DFT results

With r2SCAN, we obtain for HfBa6O8 (#225) an incompressibility of 80 GPa.

Calculations on HgCuAgGeTe4 (#82) with r²SCAN+rVV10 yield an incompressibility of 51 GPa.